Computed values

Au₃Cd (space group I4/mmm), lattice parameters set to Au₃In values | GGA-PBEsol | density of electronic states g(E) within roughly 0.2 eV on either side of the Fermi level 0.293 states/eV per atom | mean carrier speed at the Fermi energy 12.83 10⁵ m/s
Fe₅Co₂Pd (space group I-4m2), under biaxial strain of +1.5% in the (001) plane, other dimensions fixed | GGA-PBEsol | density of electronic states g(E) within roughly 0.2 eV on either side of the Fermi level 0.938 states/eV per atom | spin polarisation in the vicinity of the Fermi level -63.94 % | largest single-site spin moment (m_max) 2.698 μ_B | avg. in-plane stress (+ = tension) 6.090 GPa